{"compound": "cubic Ag", "space_group": "Fm-3m, No. 225", "system": "Al_Ag at the (111) CTB", "method": "r²SCAN (VASP)", "remark": "this method missed its lab check", "change in fault energy per 1% of sites, estimated for a dilute random solid solution [mJ/m²]": -0.7}
{"compound": "hexagonal Os", "space_group": "P6_3/mmc, No. 194", "system": "substitutional Cr solute on the Os site at the (0001) deformation fault (I2)", "method": "DFT-r2SCAN", "remark": "this method missed its lab check; the guest's magnetic state differs between sites", "change in fault energy per 1% of sites, estimated for a dilute random solid solution [mJ/m²]": -8.3}
{"compound": "cubic Ru", "space_group": "Fm-3m, No. 225", "system": "Cr_Ru at the (111) intrinsic stacking fault", "method": "DFT-r2SCAN", "remark": "this method missed its lab check", "change in fault energy per 1% of sites, estimated for a dilute random solid solution [mJ/m²]": 0.4}